amorphous InGaZnO4, reaction Ga-O + CH3OH → Ga-OCH3 + H-O of one molecule with one Ga-O bond, at one 1.85 Å bond picked as typical, with the attacked Ga bonded to 4 O, and the leaving O to 1 Ga, 1 Zn and 1 In at angles of 112° and 119° to the bond, in the product by r2SCAN+rVV10 (remark: a learned potential made the glass; other bonds change too; the molecule falls apart with no barrier; the attacked bond doesn't fully break) → attacked-Ga Bader charge 1.93 e, partial charge (Bader) on the leaving O -1.28 e, atoms-in-molecules (AIM) net charge of the molecule's oxygen -1.24 e, net Bader charge on the transferring H 0.61 e